Calculated properties

NbCoTe₂ [P3m1]
functional: TM
average electron effective mass: 0.84 m_e

Sc₂HfGa, (110) film, ~9 Å thick, indexed on the ordered crystal's axes
functional: HSE06
calculated Eg: 0.00 eV

SrIr₄In₆ [I4̄2m], (001) surface plane, slab thickness = 5.0 Å
functional: optB88-vdW
remark: doubtful: it includes the strain energy of another functional's geometry
specific surface energy: 1.40 J/m^2

CaAu₈Al₄ [C2/m], neutral vacancy on the Al sublattice, 26-atom supercell, referenced to the pure elements
functional: PBEsol
energy of formation: 1.35 eV

YScSb₂, (001) film, ~8 Å thick ({110} of the parent cubic lattice)
functional: rMS-RPBEl
density of states within about 0.2 eV of the Fermi energy: 0.244 states/eV per atom

RuRh2Pt [I-4m2]
functional: PBEsol
minimum optical phonon frequency ω_min at the Γ point (imaginary modes negative): 165.8 cm-1

Ru₂PtGa₃ [P4/mmm], Mn on the Ru site, 1/8 substitution
functional: BEEF-vdW
remark: doubtful: it includes the strain energy of another functional's geometry
ΔE_sub: 0.42 eV

ScAg2Sb [P4/mmm], neutral Ag-on-Sc antisite, 32-atom cell, from the pure elements
functional: HSE06
remark: doubtful: it includes the strain energy of another functional's geometry
energy of formation: 2.63 eV

Al₈As₇Sb [Cm], neutral Al self-interstitial, 48-atom supercell, referenced to the pure elements
functional: mBEEF
remark: doubtful: it includes the strain energy of another functional's geometry
energy of formation: 3.57 eV

ScPdGa₄ [P2₁/m]
functional: r2SCAN
density of states within about 0.4 eV of the Fermi energy: 0.272 states/eV per atom

InGeGaTe3 [P3m1]
functional: r2SCAN
remark: doubtful: it includes the strain energy of another functional's geometry
ΔEf: -0.18 eV per atom

ZrSe₂I₂ [C2/m], sheet, 3 ML
functional: HSE06+D3
EA: 4.22 eV

MgZnSSe [P6₃mc], neutral vacancy on the S sublattice, 32-atom supercell, referenced to the pure elements
functional: r2SCAN
energy of formation: 4.34 eV

BaSrAl4Ge4 [Cmmm]
functional: SOGGA11
calculated Eg: 0.00 eV

strontium zirconate [Pnma], In on the Zr site, 1/8 substitution
functional: r2SCAN+D3(BJ)
total magnetic moment per cell: 1 Bohr magnetons
highest spin moment of any atom: 0.126 Bohr magnetons

Hf2Ti2Se7Te, neutral Se vacancy (site 7 of 7) in a sheet, 36-atom cell
functional: vdW-DF3-opt2
remark: doubtful
workfunction: 5.21 eV

TiPt₁₂In₃ [P4/mmm], neutral vacancy on the Pt sublattice (site 3 of 5), 32 atoms per supercell
functional: r2SCAN
average outward relaxation of the first-neighbor shell around the defect: -0.013 Å
maximum host-atom displacement: 0.030 Å

Cs₄RhO₄ [C2/m]
functional: PBEsol
volume per atom: 23.7 Å3/atom

Sc2Te3 [P-1], Hf substituting for Sc (site 2 of 5), 1 in 16
functional: PBEsol
ΔE_sub: 1.08 eV

BeAg₂SiSe₄ [I4̄]
functional: PBEsol
strong-absorption onset (α = 10 μm⁻¹): 2.308 eV
spectral reflectance at 589 nm: 31.28 %
index of refraction at 589 nm: 3.525
extinction coefficient at 589 nm: 0.206
index of refraction at 193 nm: 2.038
extinction coefficient at 193 nm: 1.947

W2IrPt [P4/mmm], (110) surface, 7.7 Å film
functional: HSE06
density of states within about 0.2 eV of the Fermi energy: 0.467 states/eV per atom

V₃C₂ [R3̄c], (0001) surface plane, slab thickness = 9.1 Å
functional: HSE06
remark: doubtful: it includes the strain energy of another functional's geometry
specific surface energy: 3.60 J/m^2

YCu₄Zn₂ [I4/mmm], (100) surface plane, slab thickness = 12.7 Å
functional: vdW-DF-cx
workfunction: 3.95 eV

CaAg₃In [I4mm], (100) surface plane, slab thickness = 8.2 Å
functional: HISS+SOC
workfunction: 3.75 eV